Calculated properties

## (201)-oriented Fe5B2 surface (No. 15)
r2SCAN meta-GGA results
surface energy: 2.77 J/m²

## (210)-oriented ordered Cd0.25Zn0.75O surface (No. 215)
r²SCAN+rVV10 results
surface energy: 1.60 J/m²